Crystal & Functional & Theoretical E_g [eV] \\
\hline
cubic CZr & TPSS & 0.00 \\